{"formula": "In2GaAlN4", "sg": "Cm", "xc": "PBE", "energy of mixing from Ga3AlN4 and In3AlN4 in the Cm structure [meV/atom]": 23.70}